Calculated properties

r2SCAN meta-GGA run on an α-In2Se3-type monolayer of GaInSe2Te (Se-Ga-Te-In-Se from the bottom), the polar form is the one with its fourfold metal below, in the reversed form with its fourfold metal above, on the polar form's lattice (remark: not checked against measurements; the gap closes away from the polar form, so it's sensitive to the k-mesh) finished: relative energy with respect to the polar structure = 296.40 meV per 5-atom cell
r2SCAN+rVV10 run on hydrogen-passivated (2×1) reconstruction of the germanium (001) surface, outside the reaction site, reaction SiH2Cl2(g) → SiH2Cl* + Cl* (dissociative adsorption; SiH2Cl goes to the Ge atom and Cl to the Sn atom) at neighbouring atoms of two dimers in one row (bare Ge and bare Sn), 2.56 nm² simulation cell (remark: not checked against measurements) finished: energy of adsorption before reaction, with negative values for bound states = -0.51 eV, energy of the product relative to the separated reactants = -1.67 eV
HSE06 on r2SCAN+rVV10 geometries run on zinc blende Al0.75Sc0.25N with Hf on 4.17% of the cation sites and C on 4.17% of the anion sites, stress-free, one quasi-random Al34Sc12Hf2C2N46 cell (remark: not checked against measurements) finished: valence-band-edge shift from the wurtzite phase, referenced to the anions = -0.01 eV, lowest unoccupied level relative to that of the wurtzite phase, aligned at the anions = -0.64 eV
rev-vdW-DF2 run on Ni(CH3CH(CH2)CH3)Cl adsorbed on Al-terminated NiAl(100) finished: nickel–chlorine bond length in the adsorbate = 2.37 Å
HSE06 hybrid DFT run on non-crystalline Al2O3 layer over a non-crystalline InGaZnO4 underlayer, added N atom (bonded to 1 N at 1.35 Å and 2 Al at 1.88 to 2.02 Å; 1.1 Å into the amorphous Al2O3 from the interface) at an O vacancy with 2 N in place of 2 O beside it (charge +3; spin moment 1 μB; 0.5 Å into the amorphous Al2O3 from the interface) in a stack (remark: one small model of the interface; includes a wider rearrangement of the stack; an unsure alignment; atoms move off their sites) finished: ground-state intrinsic atomic orbital (IAO) charge on the nitrogen atom = -0.49 e
HSE06 hybrid DFT run on alpha-Ge, monovacancy paired with fluorine at an interstitial site, at the measured lattice, charge 0, spin 1/2, about Cs symmetry, nucleus: Ge with 3 Ge at 2.46 to 2.57 Å and 1 F at 2.82 Å, 3.75 Å from the atom with the most spin, mean of 2 alike (remark: sensitive to the k-mesh) finished: N↑ − N↓ in the atom's Voronoi cell = 0.015 electrons, s-orbital spin population in the atom's PAW sphere = 0.005 electrons, d contribution to the site's PAW-sphere spin magnetisation = 0.001 electrons
LAK on r2SCAN geometries run on amorphous phase of In-Ga-Zn-O with 1:2:1 cation stoichiometry, Ga atom (bonded to 4 O; 3.66 Å from the defect) at an O vacancy (charge 0; the missing O was bonded to 2 Ga and 1 Zn; nearest metals Ga at 1.6 Å, Ga at 1.9 Å, Zn at 2.6 Å, Ga at 3.0 Å and Ga at 3.1 Å) (remark: such values missed their lab check; a learned potential made the glass) finished: ⁷¹Ga quadrupolar coupling constant C_Q = -19.1 MHz
HSE06 hybrid DFT run on beta-Si3N4 (space group P6_3/m), magnesium on the silicon site paired with antisite silicon on the nitrogen sublattice, N site surrounded by 3 Si atoms averaging 1.74 Å away, m_tot(q = +3) = 0 μB, m_tot(q = +2) = 1 μB (remark: it has rearranged away from the named sites) finished: configuration-coordinate difference ΔQ between the q = +3 and q = +2 equilibrium geometries = 5.35 amu^½ Å, maximum atomic displacement between charge states +3 and +2 = 1.00 Å
harmonic transition-state theory on optB88-vdW//rev-vdW-DF2 run on reaction Rh(CH2CHCH2)(CO)2* → Rh(CH2CCH2)(CO)2* + H* on Si-terminated MnP-type RhSi(011) (axes b < a < c) precovered with 3.8 N(CH3)2 per nm², periodic surface cell of 1.58 square nanometres (remark: the same calculation in rev-vdW-DF2 missed its lab check on clean surfaces' barriers; the barrier may be too low, as DFT didn't follow the whole path; may be too fast, as any rise to the separated fragments isn't counted) finished: log10(k_1/s⁻¹), forward step, T = 200 °C = -3.2, log10(k_1/s⁻¹), forward step, T = 300 °C = -0.2, log10(k_1/s⁻¹), forward step, T = 400 °C = 1.9, log10 of the reactive uptake coefficient at 300 °C, excluding site blocking by the layer = -2.7
RPBE run on Σ3 (111)[1-10] symmetric tilt grain boundary in fluorite CoSi2, normal tensile loading at 0 K, zero lateral strain, bicrystal of 30 sites, 3.8 Å minimum width, 15 Å GB spacing, cutoff 450 eV (remark: not checked against measurements; a lower structure of the boundary may exist; the cell has a further fault beside this boundary; usually a few % past an instability) finished: highest normal stress reached in ideal tensile deformation = 24.6 GPa
rev-vdW-DF2 run on Ru(MeCp)2 adsorbed on Ru(0001) precovered with 7.5 NH per nm², periodic surface cell of 1.59 square nanometres (remark: this method missed its lab check on clean surfaces; the layer has a lower arrangement that the search missed) finished: binding energy to the surface (negative if bound) = -0.92 eV
PBEsol ΔSCF on r2SCAN geometries run on wurtzite GaN (space group P63mc), Sc on Ga's site next to a vacancy of N, charge +1, atom: Ga with 3 N at 1.92 to 1.95 Å, 2.0 Å from the defect (remark: such values missed their lab check, which had only other elements) finished: Ga 2p core-level binding energy shift from the defect-free crystal = 0.57 eV
HSE06 hybrid DFT run on wurtzite BeO (space group P6_3mc), platinum on the beryllium site finished: E_ZPL (electron capture, initial charge 0) = 4.95 eV, lattice relaxation energy for electron capture by the 0 charge state = 1.95 eV, average vibrational quantum for electron capture by a centre of charge 0 = 76 meV, Huang–Rhys factor S (lower bound, electron capture, q = 0) = 25.7, classical ΔE_b for nonradiative electron capture at charge 0 = 1.16 eV, peak emission energy E_em for electron capture at charge 0 (if radiative) = 3.00 eV
B2GP-PLYP-D3(BJ)//ωB97X-D3(BJ) run on gas-phase dissociative electron attachment e⁻ + MgCp(vinyl) → MgCp⁻ + C2H3 (remark: not checked against measurements) finished: thermodynamic energy threshold E_thr at 0 K = 2.14 eV
RPBE ΔSCF on r2SCAN+rVV10 geometries run on clean Cu(100) surface, Si atom (in H8NSi3; bonded to 2 H and N, and to 4 Cu of the surface) of reacted trisilylamine (split into H8NSi3 (on Cu) and H (on Cu)), adsorption density 0.99 nm⁻² (remark: not checked against measurements; other products may be lower) finished: ΔBE(Si 2p3/2) vs. Si bonded to 3 H and N in SiH3(NSi2H6)(g) (adsorbate-free surface work function added) = -2.30 eV
rev-vdW-DF2//r2SCAN+rVV10 run on S adsorbed on clean TiN(100), coverage 2.8 nm⁻², reaction 1/2 S2(g) → S(surface), in-plane supercell area: 0.71 nm2 (remark: not checked against measurements; a rebuilt layer, which a real surface needn't reach) finished: cumulative average reaction energy up to this coverage, starting from zero = -1.34 eV, mean differential reaction energy over the coverage step from 1.4 per nm² to this coverage = -1.17 eV
ωB97X-D3(BJ) run on NbI5 + SiH2Cl2 → Nb(SiHCl2)I4 + HI (silylation, gas phase) finished: distance between the Nb and I atoms of the reacting bond in the first reactant = 2.60 Å, Mayer bond order of the reacting Nb-I bond in the first reactant = 1.27, first reactant's Hirshfeld charge on niobium = 0.46 e, bond distance d(H–Si) (reactant 2, reacting bond) = 1.47 Å, H-Si Mayer BO (reacting bond, reactant 2) = 0.94
G0W0@ωB97X-D3(BJ)//ωB97X-D3(BJ) run on gaseous SiCpCl3, name: trichloro(cyclopentadienyl)silane finished: binding energy of occupied level 1, counted from the highest, with levels of like energy grouped = 8.9 eV, binding energy of occupied level 2, counted from the highest, with levels of like energy grouped = 10.6 eV, binding energy of occupied level 3, counted from the highest, with levels of like energy grouped = 11.7 eV, binding energy of occupied level 4, counted from the highest, with levels of like energy grouped = 12.1 eV, binding energy of occupied level 5, counted from the highest, with levels of like energy grouped = 12.2 eV, binding energy of occupied level 6, counted from the highest, with levels of like energy grouped = 12.7 eV
r2SCAN-D4//ωB97X-D3(BJ) run on intermediate complex in the ligand exchange Rh(C2H5)2Cl + Zn(C2H5)2 → Rh(C2H5)3 + Zn(C2H5)Cl in the gas phase, off-path singlet with both the original and the newly formed bonds (remark: not checked against measurements) finished: ΔH(298 K) relative to separated reactants = -80.5 kJ mol⁻¹
RPBE//r2SCAN+rVV10 run on Ni (bulk) (space group Fm-3m), etch reaction Ni(s) + 2 HCl(g) + TMEDA(g) → NiCl2(TMEDA)(g) + H2(g) (TMEDA = tetramethylethylenediamine) (remark: only r2SCAN+rVV10 has a lab check's verdict) finished: overall reaction energy, normalized per atom removed = -0.35 eV
HSE06 hybrid DFT run on tetragonal PbTiO3, vanadium on the titanium site (remark: this method missed its lab check) finished: maximum stable charge state, q_max = 1 e, lowest thermodynamically stable charge state = -1 e
rev-vdW-DF2 run on CH3N_ads → CH3_ads + N_ads on aluminum-terminated Ni2Al3(10-11) (remark: not checked against measurements) finished: ΔE of reaction with adsorbates at infinite separation = -1.14 eV
rev-vdW-DF2 run on monolayer ZrS2 supported by a polar CuBiP2S6 monolayer, √3×√3/1×1 supercell, twist angle 30°, polar layer strained to match, its polarization pointing away from ZrS2, which is on its Cu-free side (remark: not checked against measurements; this method probably binds layers somewhat too strongly) finished: interlayer binding energy E_b = 17.53 meV Å⁻²
DD-PBE0 on r2SCAN geometries run on interstitial Li in amorphous HfSiO4, q = +1 e, Fermi level in mid-gap, arithmetic mean over the global-minimum sites of the cells (remark: not checked against measurements; a learned potential made the glass; the glass settled further in some cells) finished: insertion energy relative to an isolated Li atom = -4.58 eV